DFT results

We ran hybrid DFT (HSE06) on RhSbSe [P213] and found that its theoretical band gap is 1.21 eV.

We ran the RPA on formation and cohesion (on r2SCAN's orbitals) on Hf8C2O [C2/m] and found that its formation energy by the RPA is -0.83 eV per atom and its cohesive energy by the RPA is 6.96 eV per atom.

When cubic zirconium pyrophosphate [Pa-3] is calculated with hybrid DFT (HSE06), the theoretical least direct gap is 6.57 eV.

We ran r2SCAN+rVV10 on In6Cd2Na [P42/mnm] and found that its bulk modulus is 42 GPa.